Simulation summary

| crystal | case | theory | remark | E_LUMO − E_vac of the slab (after the step, any gaseous product desorbed) [eV] |
|---|---|---|---|---|
| amorphous SiO2 with 1.4 free OH per nm² | etch step (*O)SiF3 + HF(g) + HF(g) → *OH + HF(g) + SiF4(g) (HF breaking the last Si-O back bond, with a second HF as the proton's relay; once the site has reacted with 2 HF), at the Si that starts bonded to F at 1.56, F at 1.57, F at 1.58 and O at 1.59 Å, whose 1.59 Å bond breaks, 1.45 nm² cell | HSE06-D3(BJ)//r²SCAN+rVV10 | one patch of a glass that a learned potential made; one site of one small amorphous model; the surface is metastable, as it has a lower form | -1.74 |